When Cu5NiGa2S8 (space group I-4m2) (wavelength: 555, thickness: 200) is calculated with r2SCAN, the lowest plasma energy ħω_p over all polarisations is 1.72 eV, the plasma frequency anisotropy ωp,mid/ωp,max along the principal axes is 0.81, the spectral width of the transparent region above the lowest plasmon frequency is 0.00 eV, the 555 nm reflectivity is 7 %, the plasmonic figure of merit −ε′/ε″ at 555 nm is 0.00 and the perceptual lightness L* is 37.
We ran r2SCAN+rVV10 on PtSi2S6 (space group P-31m) and found that its net magnetic moment μ is 0.00 μB per atom.